Computed values

formula & space group & functional & calculated bandgap [eV] \\
\hline
Ti₂VPt & Ama2 & r2SCAN+rVV10 & 0.00 \\